DFT (PBEsol) run on C14 ScRu2 (remark: not checked against measurements) finished: product ρλ of resistivity and mean free path (constant mean free path, along a) = 13.3 ×10⁻¹⁶ Ω m², product ρλ of resistivity and mean free path (constant mean free path, along c) = 6.33 ×10⁻¹⁶ Ω m², product ρλ of resistivity and mean free path (constant mean free path, averaged over directions) = 9.71 ×10⁻¹⁶ Ω m²
r2SCAN meta-GGA run on beta-Si3N4 (P63/m), Sn on Si's site, net spin 0 μB at charge 0 and 1 μB at charge -1 (remark: one charge is never the lowest (negative U)) finished: mass-weighted displacement ΔQ between the charge states (0/-1) = 4.97 amu^½ Å, largest displacement of an atom between the charge states (0/-1) = 0.38 Å
B3LYP-D4/C-PCM with 12 explicit outer waters run on [SnF2(OH)2]²⁻ in aqueous solution, disphenoidal, singlet finished: mean bond length from Sn to F = 2.364 Å, mean bond length from Sn to hydroxide = 2.127 Å, number of hydrogen bonds donated to the outer waters = 2, number of hydrogen bonds accepted from the outer waters = 7
HSE06 hybrid DFT run on wurtzite GaN, gallium antisite on the nitrogen site (Ga_N), total magnetic moment 1 μB for q = +3 and 2 μB for q = +2, metastable configuration at q = +2 (remark: one charge is never the lowest (negative U)) finished: mass-weighted displacement ΔQ between the charge states (+3/+2) = 10.13 amu^½ Å, largest displacement of an atom between the charge states (+3/+2) = 1.12 Å
rev-vdW-DF2 run on the reaction MoOCl3* → MoCl3* + O* on Mo/N-terminated β-Mo2N(001) (remark: this method missed its lab check; it probably has a faster way to split) finished: activation barrier from the adsorbed reactant = 1.77 eV, energy of the transition state relative to the gas-phase reactant = -3.90 eV
harmonic transition-state theory on r2SCAN+rVV10//rev-vdW-DF2 run on reaction Al(CH2CHCH2)(N(CH3)2)* → Al(N(CH3)2)* + CH2CHCH2* on Al/Ir-terminated IrAl(110) (remark: the same calculation in rev-vdW-DF2 missed its lab check on barriers) finished: log10 of the forward rate constant in s⁻¹ (200 °C) = 10.0, log10 of the forward rate constant in s⁻¹ (300 °C) = 10.7, log10 of the forward rate constant in s⁻¹ (400 °C) = 11.3, log10 of the backward rate constant in s⁻¹ (300 °C, per site at unit coverages) = 5.1
HSE06 hybrid DFT run on near-interface H_i at the Al0.25Ga0.75N(0001)/Al2O3 interface, a-Al2O3 on Ga-face Al0.25Ga0.75N(0001), interface 1, 2.4 Å into the a-Al2O3, 1 O neighbours for q = +1, 3 Al for q = -1 (remark: one site in one model; a metastable level; this method missed its lab check) finished: transition level above valence band of Al0.25Ga0.75N (0/-1) = 1.37 eV, transition level below conduction band of Al0.25Ga0.75N (0/-1) = 2.35 eV, transition level above valence band of amorphous Al2O3 (0/-1) = 1.79 eV, transition level below conduction band of amorphous Al2O3 (0/-1) = 3.65 eV
RPBE//rev-vdW-DF2 run on conversion of adsorbed CH3CH(CH3)NC(CH3)NC(CH3)CH3 and adsorbed oxygen into adsorbed CH3CH(CH3)NC(CH3)NC(CH2)CH3 and adsorbed OH on Cu(111) (remark: not checked against measurements) finished: reaction energy (each species adsorbed separately) = -0.67 eV
r2SCAN ΔSCF on r2SCAN+rVV10 geometries run on surface-hydroxylated m-HfO2(001) (7.6 OH_br/nm²), surface Hf atom (bonded to 6 O, and to N of the adsorbate; 1.0 Å below the adsorbate-free surface's top heavy atom) beside reacted Hf(NMe2)4 (turned into C8H25HfN4 (with H from the slab, on Hf and O)), at a coverage of 0.95/nm² (remark: its lab check passed, but had no case like this; its calibration, in a metal, may not carry over; other products may be lower; less sure for a transition metal in a compound) finished: core-level Hf 4f7/2 binding energy (from the vacuum level of the adsorbate-free surface, calibrated to one measured line) = 21.45 eV
ωB97M-V//ωB97X-D3(BJ) run on the gas-phase dissociation SnCp(OH)⁺ → SnCp + OH⁺ (remark: not checked against measurements) finished: dissociation energy at 0 K = 9.01 eV
scalar-relativistic LDA run on isolated neutral F–Hg diatomic system, zero of energy at infinitely separated atoms, lowest electronic state obtained (remark: not checked against measurements) finished: interaction energy (1.2 Å apart) = 28.15 eV, interaction energy (1.3 Å apart) = 15.70 eV, interaction energy (1.4 Å apart) = 7.992 eV, interaction energy (1.5 Å apart) = 3.309 eV, interaction energy (1.6 Å apart) = 0.533 eV, interaction energy (1.8 Å apart) = -1.896 eV
rev-vdW-DF2 run on NH2 adsorbed on Mo(111) finished: shortest bond from adsorbate N to surface Mo = 2.15 Å, N-H bond length within the adsorbate = 1.02 Å
transition-state theory on rev-vdW-DF2//r2SCAN+rVV10 run on hydroxylated α-Al2O3(0001) with 15.3 bridging OH/nm², reaction O-H* + Hf(MeCp)2Me(OMe) → O-Hf(MeCp)2(OMe)* + CH4 (first ligand exchange), periodic surface cell, 1.37 nm² (remark: r2SCAN+rVV10 missed its lab check on barriers) finished: log10 of the rate constant of crossing the barrier in s⁻¹ (from the adsorbed state, 100 °C) = -9.4, log10 of the rate constant of crossing the barrier in s⁻¹ (from the adsorbed state, 200 °C) = -4.6, log10 of the rate constant of crossing the barrier in s⁻¹ (from the adsorbed state, 300 °C) = -1.5, log10 of the rate constant of crossing the barrier in s⁻¹ (from the adsorbed state, 400 °C) = 0.6
DFT (PBEsol) run on diffusion of carbon along the Σ3 (111)[1-10] symmetrical tilt grain boundary in face-centered cubic rhodium (remark: the same calculation in r2SCAN missed its lab check) finished: segregation energy from its most stable site in bulk Rh (negative if bound) = 0.00 eV
r2SCAN+rVV10 run on S_Mo in freestanding 1L MoS2 (2H phase, biaxial strain ε = +2%) (remark: such values missed their lab check) finished: transition level above valence band (+1/0) = -0.21 eV, transition level below conduction band (+1/0) = 1.51 eV, transition level relative to the vacuum level (+1/0) = -6.23 eV, transition level above valence band (0/-1) = 1.19 eV, transition level below conduction band (0/-1) = 0.11 eV, transition level relative to the vacuum level (0/-1) = -4.83 eV
r2SCAN meta-GGA run on amorphous In-Ga oxide (In:Ga = 1:1), In atom (bonded to 4 O; to 5 O without the defect; 2.25 Å from the defect) at an O vacancy holding two H (charge +2; as one H on metal and a hydroxyl; the missing O was bonded to 2 In and 1 Ga; nearest metals Ga at 1.9 Å, In at 2.3 Å, In at 2.3 Å, Ga at 3.6 Å and In at 3.7 Å) (remark: not checked against measurements; a learned potential made the glass; without the cell's charged background, about 0.2 eV higher per unit of positive charge; with the core hole its sign may differ) finished: initial-state In 1s binding-energy shift (relative to its element's mean in the defect-free film) = 0.81 eV, initial-state In 1s binding-energy shift (relative to the same atom without the defect) = 0.81 eV
ωB97M-V/SMD//B3LYP-D4 run on cleavage of the In–P bond by HF in water for the InCl2(H2O)-PH2 cluster model of InP, microsolvated by 3 extra waters, 1 mol/L etchant, metal binds the entering ligand first (remark: this method missed its lab check; includes the metal's uptake of water; the metal may hold too few waters) finished: Gibbs energy of the product complex relative to the separated reactants (25 °C) = 1.5 kJ/mol
r2SCAN with HSE06 band edges + a polaron self-interaction correction run on tetragonal PbTiO3, phosphorus incorporated on the titanium sublattice (P_Ti), optimal growth conditions for doping, P at -2.64 eV and Ti at -4.66 eV on a chemical-potential scale where the pure elements are 0 (remark: not checked against measurements) finished: formation energy with Fermi level at valence band top (charge 0) = 3.03 eV
r2SCAN with semicore states run on a-In–Ga–Zn–O with cation ratio In:Ga:Zn = 1:1:2, Zn atom (bonded to 4 O at 1.94 to 2.02 Å) (the higher in coupling of 2 such), melt-quench model no. 1, without defects (remark: such values missed their lab check; a learned potential made the glass) finished: quadrupole coupling C_Q of ⁶⁷Zn = 22.3 MHz
r2SCAN meta-GGA run on one N atom replacing one O atom in amorphous In-Ga-Zn oxide (In:Ga:Zn atomic ratio 1:1:4), averaged across sites (remark: a learned potential made the glass; not checked against measurements, and a related check on crystals missed; the sites that gave a value needn't be typical) finished: reaction energy of filling the O vacancy (negative if favourable) (from ½N2, charge 0 when empty and -1 when filled, Fermi level at the conduction band minimum) = 0.44 eV, reaction energy of filling the O vacancy (negative if favourable) (from ½N2, charge +2 when empty and -1 when filled, Fermi level at the conduction band minimum) = 0.45 eV
LAK on r2SCAN geometries run on a-In–Ga–Zn–O with cation ratio In:Ga:Zn = 4:1:1, In atom (bonded to 5 O at 2.08 to 2.27 Å), melt-quench model no. 2, without defects (remark: such values missed their lab check, which had only other elements; a learned potential made the glass) finished: quadrupole coupling C_Q of ¹¹⁵In = -92 MHz
rev-vdW-DF2 run on AlH(Me-amd) adsorbed on the Ru(0001) surface, Me-amd: N,N'-dimethylacetamidinate finished: net Bader charge on the adsorbate = 0.82 e, work function change on adsorption (one adsorbate per 1.02 nm²) = -1.53 eV, highest harmonic wavenumber of the adsorbate = 3053 cm-1
r2SCAN+rVV10//rev-vdW-DF2 run on cyclo[CH2CH2CH2CH2CH2CH2](ads) → cyclo[CH2CH2CH2CH2CH2CH](ads) + H(ads) over Al-terminated Al3Ti (110) (remark: not checked against measurements) finished: reaction energy (each species adsorbed separately) = 0.61 eV
DD-PBE0 run on one N atom replacing one O atom in amorphous In-Ga-Zn oxide (In:Ga:Zn atomic ratio 1:2:1), averaged across sites (remark: a learned potential made the glass; not checked against measurements, and a related check on crystals missed; a single hole may be bound too weakly) finished: transition level below conduction band (+1/0) = 1.51 eV, transition level below conduction band (0/-1) = 1.38 eV, transition level above valence band (+1/0) = 2.29 eV, transition level above valence band (0/-1) = 2.42 eV
PBEsol + Landauer transport run on interstitial F at the Σ11 (113)[1-10] symmetric tilt grain boundary in L12 Al3Sc, 1.81 at/nm² of solute (remark: the same calculation in r2SCAN missed its lab check on pure metals' clean boundaries; may not be converged) finished: specific resistance added to the clean boundary's = -0.24 fΩ m², specific resistance = 1.47 fΩ m², mean electron reflection probability = 45.9 %, Landauer conductance per area = 0.3116 ×10¹⁵ S/m²
r2SCAN+rVV10 run on (Al, Li) co-doped rutile TiO2 (1 Ti-site Al and 1 interstitial Li in 16 f.u.), space group Cm, lowest-energy configuration sampled, fully relaxed at zero pressure, a ≤ b in the parent rutile frame (remark: not checked against measurements; the rutile cell can't hold a distortion that may lower it) finished: lattice constant a = 4.571 Å, lattice constant b = 4.635 Å, lattice constant c = 2.937 Å, volume per formula unit = 31.12 Å³, largest deviation of a cell angle from 90° = 0.4 degrees
PBEsol ΔSCF on r2SCAN+rVV10 geometries run on Ir(111), with a quarter layer of O in fcc hollows (2×2), Ge atom (in GeH2; bonded to 2 H, and to 2 Ir of the surface) of reacted GeH4 (split into GeH2 (on Ir) and 2 × H (on Ir)), coverage 0.98 per nm² (remark: its lab check passed, but had no case like this; a 3p hole stands in for the 3d one; other products may be lower) finished: core-level Ge 3d5/2 binding energy (from the Fermi level, calibrated to one measured line) = 29.12 eV
r2SCAN meta-GGA run on Sn atom occupying an W site in amorphous W2C, arithmetic mean over sites (remark: not checked against measurements; a learned potential made the glass) finished: substitution energy (against bulk Sn and bulk W) = 1.92 eV
ωB97M-V//r2SCAN+rVV10 run on amorphous SiO2 with 4.1×10¹⁴ OH/cm², reaction O-H* + HfCp(NMe2)3 → O-Hf(C5H5)(NMe2)2* + HNMe2 (HfCp(NMe2)3 = (cyclopentadienyl)tris(dimethylamido)hafnium) at a full inhibitor layer of pivalic acid (bound by tBuCOOH + OH* → C5H9O2* + H2O; 2.8 per nm²), less one molecule per cell,, simulation cell cross-section 1.45 nm² (remark: not checked against measurements; one patch of a glass that a learned potential made; the separated products may be too high; the slab has a lower form) finished: reaction energy (from the separated reactants to the separated products) = -0.96 eV
ωB97M-V//ωB97X-D3(BJ) run on gas-phase dissociative electron attachment e⁻ + InMe2(SH) → InMe2⁻ + SH (remark: not checked against measurements) finished: thermochemical threshold energy at 0 K = 2.20 eV
r2SCAN with semicore states run on a-In–Ga–Zn–O with cation ratio In:Ga:Zn = 2:1:1, 18 Ga atoms, melt-quench model no. 7, without defects (remark: such values missed their lab check; a learned potential made the glass) finished: mean size of the quadrupole coupling C_Q of ⁷¹Ga (over all) = 18.7 MHz, mean size of the quadrupole coupling C_Q of ⁷¹Ga (over the 15 bonded to 4 O) = 19.2 MHz, mean size of the quadrupole coupling C_Q of ⁷¹Ga (over the 3 bonded to 5 O) = 16.0 MHz
binary-encounter-Bethe (BEB) theory on Hartree-Fock orbitals with an ωB97M-V threshold run on gaseous ReO2Me, name: methyldioxorhenium (remark: not checked against measurements; Hartree-Fock's electronic state may differ from DFT's) finished: peak total electron-impact ionization cross section = 9.63 Å², electron energy at the peak of the ionization cross section = 87 eV